Simulation summary

r²SCAN run on Sc2NiRhAl4 (Amm2) finished: formation energy per atom = -0.77 eV per atom